Computed values

VAl$_{2}$F$_{4}$ (I4/mmm) | MACE-MPA-0 (machine-learned potential) | lowest optical phonon at the zone centre (negative if imaginary): 73.76 cm⁻¹
TiRuPtAl (F$\bar{4}$3m) | DFT-PBEsol | lowest optical phonon at the zone centre (negative if imaginary): 130.9 cm⁻¹
MgZrPdCu (F-43m) | PET-OMat-S (machine-learned potential) | lowest optical phonon at the zone centre (negative if imaginary): 84.44 cm⁻¹
MgZn$_{3}$O$_{4}$ (P$\bar{4}$3m) | DFT-PBEsol | lowest optical phonon at the zone centre (negative if imaginary): 129.2 cm⁻¹ | mean lattice thermal conductivity at 300 K: 32.44 W/(m K) | mean lattice thermal conductivity at 300 K with a single isotope of each element: 35.20 W/(m K)
TlSe-type InGaTe2 (I4/mcm), +2% biaxial strain in the (110) plane, other dimensions held | DFT (r2SCAN) (remark: doubtful) | lowest optical phonon at the zone centre (negative if imaginary): -35.28 cm⁻¹
In3BSbPAs2 (Cm) | PET-MAD-S 1.6 (machine-learned potential) | lowest optical phonon at the zone centre (negative if imaginary): 38.14 cm⁻¹
AlB2-type ScB$_{2}$ (P6/mmm) | PET-OMat-S (machine-learned potential) | lowest optical phonon at the zone centre (negative if imaginary): 413.4 cm⁻¹
Y4FeRuNi2 (I4/mmm), -1.5% biaxial strain in the (110) plane | PET-OMat-S (machine-learned potential) | lowest optical phonon at the zone centre (negative if imaginary): 81.26 cm⁻¹
YScCuAg (P4mm) | PET-MAD-S 1.6 (machine-learned potential) | lowest optical phonon at the zone centre (negative if imaginary): 85.62 cm⁻¹
CoPt$_{2}$ (Immm), same cell size and shape as RhPt$_{2}$ | DFT (r2SCAN) | lowest optical phonon at the zone centre (negative if imaginary): 88.54 cm⁻¹
SrHfIr2Al (I-4m2) | DFT-PBEsol | lowest optical phonon at the zone centre (negative if imaginary): 104.2 cm⁻¹ | resistivity from phonons at 300 K (in the basal plane): 23.90 μΩ cm | resistivity from phonons at 300 K (along c): 22.38 μΩ cm | electron-phonon coupling constant λ: 0.279 | electrons' mean free path at 300 K: 8.436 nm
Ag$_{2}$HgSnTeSe$_{3}$ (Cm) | PET-OMat-S (machine-learned potential) | lowest optical phonon at the zone centre (negative if imaginary): 23.60 cm⁻¹